{"compound": "BiSc8S4", "space_group": "I4/m", "method": "DFT (r2SCAN)", "mean net atomic charge of Bi from Bader analysis [e]": -1.92, "mean net atomic charge of Sc from Bader analysis [e]": 1.17, "mean net atomic charge of S from Bader analysis [e]": -1.87}
{"compound": "NiRhCu2", "space_group": "C2/m", "method": "DFT (r2SCAN)", "plasma frequency ωp [eV]": 5.79, "rms Fermi velocity ⟨v_F²⟩^(1/2) [×10⁵ m/s]": 4.23, "electrical resistivity times electron MFP [×10⁻¹⁶ Ω m²]": 7.05, "min. plasma freq. [eV]": 4.83, "highest plasma frequency ωp in any direction [eV]": 6.55, "electrical resistivity times electron mean free path (ρ·λ) for transport along the best axis [×10⁻¹⁶ Ω m²]": 5.63}
{"compound": "MoCo2Ru", "space_group": "P4/mmm", "method": "DFT (r2SCAN)", "R(450 nm) [%]": 68, "R(550 nm) [%]": 68, "R(633 nm) [%]": 68, "R(650 nm) [%]": 68}
{"compound": "Ag2InF5", "space_group": "Cmcm", "method": "DFT (r2SCAN)", "ΔEf [eV atom⁻¹]": -1.95}